Computed values

- InAl2GaS6 in R3, +2.4% biaxial strain in the (11-20) plane: LDA unit cell dimension a 6.225 Å, c lattice constant 16.93 Å, crystal density 3.862 g/cc, nearest-neighbor distance averaged over all atoms 2.392 Å, shortest Al–neighbor distance in the first coordination shell 2.355 Å, longest center-to-vertex distance in the Al coordination polyhedron 2.511 Å
- CdSn3O4 in P4mm, at 1 GPa: rev-vdW-DF2 unit cell dimension a 3.906 Å, c lattice constant 9.116 Å, crystal density 6.358 g/cc, nearest-neighbor distance averaged over all atoms 2.225 Å, ⟨dNN⟩ (Cd site, 4-fold coordination) 2.205 Å